Calculated properties

clean Cu2O(111), surface Cu atom (bonded to O, and to C of the adsorbate; 0.6 Å below the adsorbate-free surface's top heavy atom) beside reacted Hf(MeCp)2Me(OMe) (split into C13H17HfO (on O) and CH3 (on Cu)), coverage = 0.81/nm2; HSE06 ΔSCF on r2SCAN+rVV10 geometries (remark: its lab check passed, but had no case like this; another termination may be more stable; the surface is metastable, as it has a lower form; includes a rearrangement of the slab; its calibration, in a metal, may not carry over; other products may be lower; less sure for a transition metal in a compound); core-level Cu 2p3/2 binding energy (from the vacuum level of the adsorbate-free surface, calibrated to one measured line) 937.43 eV
bare (111)-oriented copper surface, surface Cu atom (bonded to 9 Cu, and to Cl and W of the adsorbate; 0.1 Å above the adsorbate-free surface's top heavy atom; one of 2 alike) beside intact adsorbed WCl5, coverage = 1.14/nm2; RPBE ΔSCF on r2SCAN+rVV10 geometries (remark: its lab check passed, but had no case like this; may be in another magnetic state); core-level Cu 2p3/2 binding energy (from the Fermi level, calibrated to one measured line) 932.37 eV; core-level Cu 2p3/2 binding-energy shift (relative to the substrate's own line) -0.44 eV